{"compound": "polar Pca2_1 Hf0.5Zr0.5O2(001) slab between the Ti faces of two TiN(111) electrodes shorted together", "system": "8 cation planes thick, ordered alloy, rock-salt TiN strained to fit the film, abrupt single-domain model, polarization counted from cubic fluorite, with W in place of the metal of the electrode's first plane at its top interface, polarized away from the top interface, at the interface that the polarization points toward", "method": "r2SCAN+rVV10", "remark": "not checked against measurements; the film became distorted at an interface; the film reconstructed here", "d_int (last cation plane of the film to first plane of the electrode) [angstrom]": 2.64, "buckling of the interfacial electrode plane [angstrom]": 0.22, "QTAIM charge per unit area on the closer half of the electrode [e/nm²]": 5.54, "average net charge on the film's outermost oxygen atoms from Bader analysis [e]": -1.41, "maximum height of the film's O atoms above its outermost cation plane [angstrom]": 1.56}
{"compound": "Pt(111)/w-Al0.67Sc0.33N(0001)/Pt(111) capacitor in short circuit", "system": "8 cation planes thick, ordered alloy with zigzag chains of the rarer cation, fcc Pt strained to fit the film, abrupt single-domain model, with Ga in place of all the outermost cations at its top interface, polarized away from the top interface, at the interface that the polarization points away from", "method": "r2SCAN+rVV10", "remark": "not checked against measurements", "d_int (last cation plane of the film to first plane of the electrode) [angstrom]": 2.60, "buckling of the interfacial electrode plane [angstrom]": 0.34, "QTAIM charge per unit area on the closer half of the electrode [e/nm²]": 1.16, "average net charge on the film's outermost nitrogen atoms from Bader analysis [e]": -1.38, "maximum height of the film's N atoms above its outermost cation plane [angstrom]": 0.54}